Simulation summary

formula, symmetry, system, theory, remark, hole eff. mass (directional harmonic avg.) [m₀]
tetragonal O6Pb2SnZr, P4/mmm, -, TASK, doubtful, 1.634
cubic C2N4Si, Pn-3m, (001) in-plane biaxial strain of +3%, HSE, doubtful, 0.858
triclinic C17H10N5O8S4, P-1, -, PBEsol+D3(BJ), doubtful, 2.986
triclinic C8H7BrO2, P-1, at 2 gigapascals, GAM, doubtful, 2.551
tetragonal BCuGeS4, I-4, -, vdW-DF-cx, doubtful, 0.475
trigonal BeCdPb2S4, P3m1, -, r2SCAN+rVV10, -, 1.064
tetragonal GeO8Zr3, I-42m, at 1.5 gigapascals, GGA-PBEsol, -, 1.871
monoclinic O8Zn2Zr3, C2/m, -, GGA-PBEsol, -, 1.452